Computed values

In2Ga3NAs4 (space group R3m), +3% biaxial strain in the (0001) plane by r²SCAN → ΔE vs. the undeformed cell 18.69 meV per atom, mean biaxial stress (tension positive) 4.252 GPa
Cu2AlGaSTe3 (space group No. 1) by r²SCAN → hole effective mass (harmonic mean over directions) 0.300 mₑ, highest Γ-point phonon frequency of the simulation cell 389.6 cm⁻¹, E_mix (ref. Cu2Al2STe3 and Cu2Ga2STe3, both C2) 0.420 meV per atom
ScInSb2S6 (space group No. 160) by r2SCAN+rVV10 → V/N 23.2 Å³/atom
FeCuN (space group P4/nmm) by SevenNet-l3i5 (machine-learned potential) (remark: without LO-TO splitting) → highest-frequency Γ mode without LO–TO splitting 651 cm⁻¹
mercury zinc sulfide (HgZnS2) (space group No. 33), -1% biaxial strain in the (001) plane by optB88-vdW → V/N 23.2 Å³/atom
cadmium zinc selenide (Cd3Zn4Se7) (space group No. 160) by PET-OMat-S (machine-learned potential) (remark: without LO-TO splitting) → highest-frequency Γ mode without LO–TO splitting 222 cm⁻¹
magnesium indium gallium oxide (Mg2In3GaO8) (space group No. 166) by PET-OMAD-S (machine-learned potential) → B0 144 GPa
ScSb3Se4Te2 (space group Pm) by r2SCAN-L (remark: doubtful: it includes the strain energy of another functional's geometry) → formation energy per atom -0.53 eV per atom
FeRu3Al4 intermetallic (space group No. 123), on the lattice of FeNi3Al4 by HSE06 → theoretical electronic band gap 0.00 eV
In4Al2NAs5 (space group No. 6) by PET-OMat-S (machine-learned potential) → V/N 24.9 Å³/atom
YNaSSe (space group No. 35), on the lattice of YAgSSe by HSE06 → average nearest-neighbor distance ⟨dNN⟩ 2.658 angstrom, mean distance d_avg of the 4 nearest atoms from the Na site 2.702 angstrom
NiAu3 (space group I4/mmm) by HSE06 → V/N 15.8 Å³/atom
rocksalt beryllium telluride by LDA (VWN) (remark: doubtful: it includes the strain energy of another functional's geometry) → energy difference ΔE with respect to the zincblende phase 468.0 meV per atom
Ca3AsBrCl2 (space group No. 123) by PBEsol (remark: without LO-TO splitting) → highest-frequency Γ mode without LO–TO splitting 248 cm⁻¹
CsHgBiBr3Cl3 (space group No. 1), on the lattice of RbHgBiBr3Cl3 by AM05 → theoretical electronic band gap 3.02 eV
BaSrCdB2O6 (space group No. 8) by PBEsol → lowest optical phonon frequency at Γ (imaginary shown as negative) 83.79 cm⁻¹, relative permittivity εr (electronic contribution, averaged over directions) 3.575, directionally averaged long-wavelength refractive index 1.891
calcium gallium nitride (Ca3GaN3) (space group No. 123) by r²SCAN → formation energy per atom -0.85 eV per atom
SiSSe (space group Cc) by r²SCAN → mean distance d_avg of the 4 nearest atoms from the Si site 2.214 angstrom
hafnium vanadium tin sulfide (HfVSnS6) (space group No. 146) by rVV10 → V/N 21.8 Å³/atom
GaBAl4N6 (space group No. 8) by r²SCAN → V/N 9.7 Å³/atom
Li3ReO4 (space group I-42m), at 10 GPa by r²SCAN → theoretical minimum direct band gap 0.591 eV
InGa4PBi4 (space group No. 160) by r²SCAN (remark: without LO-TO splitting) → highest-frequency Γ mode without LO–TO splitting 301 cm⁻¹
SrLaCu2P2 (space group P-3m1) by r²SCAN → V/N 20.4 Å³/atom
Cd3Zn2STe4 (space group Cm) by vdW-DF3-opt2 (remark: doubtful: it includes the strain energy of another functional's geometry) → formation energy per atom -0.47 eV per atom